When an O atom (bonded to 4 In; 3.43 Å from the defect) at interstitial H (charge -1; as a hydroxyl; nearest metals In at 2.7 Å, Zn at 2.7 Å, Ga at 2.8 Å, Zn at 2.8 Å and Zn at 3.3 Å) in amorphous InGaZnO_x (In/Ga/Zn molar ratio 5/1/6) is calculated with LAK on r2SCAN geometries (remark: such values missed their lab check; a learned potential made the glass; it may ionize in a larger cell; metals trap two of the electrons, and in HSE06 such forms are almost never as stable as charge +1; the sign means little, as η is near 1), the ¹⁷O C_Q is 2.09 MHz.

We ran HSE06 on r2SCAN geometries on an O atom (bonded to 1 In, 1 Ga and 2 Zn; to 1 In, 1 Ga and 1 Zn without the defect; 2.88 Å from the defect) at an O vacancy with one H 3.3 Å away (charge -1; as H on metal; the missing O was bonded to 2 Ga and 1 Zn; the metals nearest to the vacant site are In at 1.5 Å, Ga at 1.8 Å, Zn at 2.1 Å, In at 3.2 Å and Ga at 3.3 Å) in amorphous InGaZnO_x (In/Ga/Zn molar ratio 1/2/1) (remark: such values missed their lab check; a learned potential made the glass; metals trap two of the electrons, and in HSE06 such forms are almost never as stable as charge +1) and found that its ¹⁷O C_Q is -2.62 MHz.

We ran r²SCAN on an O atom (bonded to 2 In and 3 Zn; 3.71 Å from the defect) at an O vacancy (charge +2; the missing O was bonded to 1 In and 3 Zn; nearest metals Zn at 2.2 Å, Zn at 2.4 Å, Zn at 2.4 Å, In at 2.6 Å and Zn at 3.1 Å) in In-Zn-O in the amorphous phase (In:Zn at. ratio 1:3) (remark: such values missed their lab check; a learned potential made the glass) and found that its ¹⁷O C_Q is -1.33 MHz and its quadrupole asymmetry parameter η is 0.15.

When an O atom (bonded to 1 Ga and 3 Zn at 1.88 to 2.13 Å) in Ga-Zn-O in the amorphous phase (Ga:Zn at. ratio 1:2) (defect-free, melt-quenched sample 3) is calculated with r2SCAN with semicore states (remark: such values missed their lab check; a learned potential made the glass), the ¹⁷O C_Q is -3.07 MHz.

When an O atom (bonded to 2 In and 1 Ga; 3.63 Å from the defect) at an O vacancy with one H 3.7 Å away (charge -1; as H on metal; the missing O was bonded to 1 In, 1 Ga and 1 Zn; the metals nearest to the vacant site are In at 2.2 Å, In at 2.6 Å, Ga at 3.3 Å, Zn at 3.6 Å and Ga at 3.8 Å) in amorphous InGaZnO_x (In/Ga/Zn molar ratio 2/1/1) is calculated with r²SCAN (remark: such values missed their lab check; a learned potential made the glass; it may ionize in a larger cell; metals trap two of the electrons, and in HSE06 such forms are almost never as stable as charge +1; includes a lasting rearrangement of the glass), the ¹⁷O C_Q is 4.30 MHz and the quadrupole asymmetry parameter η is 0.35.

When an O atom (bonded to 4 In; 2.88 Å from the defect) at an O vacancy (charge 0; the missing O was bonded to 2 In and 1 Ga; nearest metals Ga at 1.6 Å, In at 1.8 Å, In at 2.5 Å, In at 3.3 Å and In at 3.5 Å) in amorphous InGaZnO_x (In/Ga/Zn molar ratio 4/1/1) is calculated with HSE06 on r2SCAN geometries (remark: such values missed their lab check; a learned potential made the glass), the ¹⁷O C_Q is 1.66 MHz.

When an O atom (bonded to 2 In and 2 Zn at 1.88 to 2.48 Å) in amorphous InGaZnO_x (In/Ga/Zn molar ratio 3/2/1) (defect-free, melt-quenched sample 5) is calculated with LAK on r2SCAN geometries (remark: such values missed their lab check; a learned potential made the glass; the sign means little, as η is near 1), the ¹⁷O C_Q is -1.43 MHz.

When an O atom (bonded to 1 In and 2 Ga; 3.12 Å from the defect) at an O vacancy (charge 0; the missing O was bonded to 2 In and 2 Ga; nearest metals In at 2.0 Å, Ga at 2.0 Å, Ga at 2.4 Å, In at 2.9 Å and In at 3.4 Å) in In-Ga-O in the amorphous phase (In:Ga at. ratio 1:1) is calculated with LAK on r2SCAN geometries (remark: such values missed their lab check; a learned potential made the glass), the ¹⁷O C_Q is 5.54 MHz.